Calculations on the reaction HF(g) → HF(surface, split or whole) on initially bare α-Al2O3(1-102), after adsorbing 4.1 HF per nm² (1.22 nm² cell) with rev-vdW-DF2//r2SCAN+rVV10 (remark: not checked against measurements) yield a mean reaction energy (from zero up to this coverage) of -2.12 eV and a mean reaction energy (from 1.6 per nm² up to this coverage) of -2.12 eV. Calculations on an O adatom on Ir(100) with transition-state theory on r2SCAN+rVV10 (remark: this method missed its lab check on barriers) yield a rate per path of hopping in the easiest direction (25 °C) of 7e+07 s⁻¹, a rate per path of hopping in the easiest direction (100 °C) of 7.4e+08 s⁻¹, a rate per path of hopping in the easiest direction (250 °C) of 1.1e+10 s⁻¹ and a rate per path of hopping in the easiest direction (400 °C) of 4.9e+10 s⁻¹. Calculations on Sc/Si-terminated ScSi(010) (axes c < a < b) with adsorbed cyclo[C(CH₃)CH₂CH₂CH₂CH₂] with RPBE//rev-vdW-DF2 (remark: the same calculation in rev-vdW-DF2 missed its lab check) yield a formation energy (against CH4(g) and H2(g)) of 5.70 eV. Calculations on the etch reaction SnO2(s) + 4 iPrOH(g) → Sn(OiPr)4(g) + 2 H2O(g) of crystalline SnO₂ (P42/mnm) with ωB97M-V//r2SCAN+rVV10 (remark: only r2SCAN+rVV10 has a lab check's verdict) yield an overall reaction energy per atom removed of 1.89 eV. Calculations on an O atom (bonded to 3 In and 1 Ga at 1.91 to 2.47 Å) in non-crystalline In-Ga oxide of metal composition In:Ga = 2:1 (defect-free, quenched sample 6) with r2SCAN with semicore states (remark: such values missed their lab check; a learned potential made the glass) yield a quadrupole coupling C_Q of ¹⁷O of 2.07 MHz. Calculations on neutral Si–N hydrolysis of SiF₃-NHSiH₃ (Si3N4 cluster model) in water (6 further explicit waters, in pure water, associative path) with r2SCAN-D4/SMD//B3LYP-D4 (remark: this method missed its lab check; rough, as its top isn't a saddle; ωB97M-V's Si-N barriers are far below those from measured etch rates) yield a Gibbs energy barrier at 25 °C (largest rise from the reactants or any minimum reached first) of 24.2 kJ/mol and a log10 of the Eyring rate per bond in s⁻¹ (25 °C, in pure water) of 8.5. Calculations on the removal of one surface atom as Pd(g) on initially bare Pd(111), after adsorbing 7.6 O per nm² (0.79 nm² cell) with r2SCAN+rVV10 (remark: not checked against measurements; a rebuilt layer, which a real surface needn't reach; an upper bound; its electronic state is in doubt; r2SCAN+rVV10's magnetism here may be an artefact) yield a removal energy (at the easiest site found, with any ligands taken from the surface) of 5.00 eV. Calculations on CH2 adsorbed on Rh(111) precovered with 3.0 PF3 per nm² (1.01 nm² cell) with rev-vdW-DF2 yield a shortest bond from adsorbate C to surface Rh of 2.01 Å, a shortest bond from adsorbate H to surface Rh of 1.77 Å and a longest C-H bond length within the adsorbate of 1.23 Å. With r2SCAN molecular dynamics, we obtain for one impact of a neutral 25 eV Ne atom on clean Si(100)-p(2×2) asymmetric-dimer surface after addition of 13.5 F/nm² (incident along the normal, on a line that passes 0.72 Å from F 1.0 Å above the top and 1.81 Å from Si 0.2 Å below the top, slab at 0 K, depths below the host's highest atom, negative above it) (remark: one trajectory, not a mean) a gain in potential energy (at 27.4 fs) of 5.05 eV, a gain in potential energy (at 34.4 fs) of 10.68 eV, a gain in potential energy (at 51.6 fs) of 10.41 eV, a gain in potential energy (at 80.6 fs) of 14.19 eV, a gain in potential energy (at 121.5 fs) of 12.82 eV and a gain in potential energy (at 148.1 fs) of 13.02 eV. With harmonic transition-state theory on r2SCAN+rVV10//rev-vdW-DF2, we obtain for the reaction Al(N(CH3)2)(iPr-amd)* → Al(N(CH3)2)* + iPr-amd* on Al/Cu-terminated θ-CuAl2(101) (iPr-amd: N,N'-diisopropylacetamidinate) (remark: the same calculation in rev-vdW-DF2 missed its lab check on barriers; the saddle has no imaginary mode on a rigid slab; the surface itself rearranges; the barrier may be too low, as DFT didn't follow the whole path; DFT didn't follow the whole path) a log10 of the forward rate constant in s⁻¹ (200 °C) of -10.1, a log10 of the forward rate constant in s⁻¹ (300 °C) of -6.2, a log10 of the forward rate constant in s⁻¹ (400 °C) of -3.5 and a log10 of the backward rate constant in s⁻¹ (300 °C, per site at unit coverages) of -1.1. With r2SCAN molecular dynamics, we obtain for one impact of a neutral 25 eV Ne atom on fluorinated monoclinic HfO2(-111), with 18.3 F per nm² (incident along the normal, on a line that passes 1.14 Å from F 1.0 Å above the top and 1.30 Å from Hf 0.5 Å below the top, slab at 0 K) (remark: not checked against measurements; one trajectory, not a mean) a relaxed depth of the Ne that stays (below the host's highest atom, negative above it) of 2.1 Å, a distance from the Ne that stays to the nearest F atom (after relaxing) of 2.16 Å, a number of the slab's bonds left broken (between the atoms that remain, after relaxing) of 2 and a number of new bonds in the slab (between the atoms that remain, after relaxing) of 1. With HSE, we obtain for an Ag-for-Ti substitution in antiferrodistortive strontium titanium oxide (net spin 2 μB at charge -1 and 1 μB at charge -2) (remark: depends on the cell's size; may include a distortion of the host itself) a mass-weighted displacement ΔQ between the charge states (-1/-2) of 3.52 amu^½ Å and a largest displacement of an atom between the charge states (-1/-2) of 0.25 Å.